| Crystal | Case | Method | Remark | Calculated band gap (at the transition state) [eV] |
|---|---|---|---|---|
| Sc/V co-substituted Pca2₁ HfO2 (Sc on 3.12% of cation sites, V on 3.12% of cation sites) | zero external stress, one special quasi-random Hf30ScVO64 cell, domain-wall-free switching with interchange of the spacer and polar layers | HSE06 on r2SCAN+rVV10 geometries | another path to the same state is lower | 3.6 |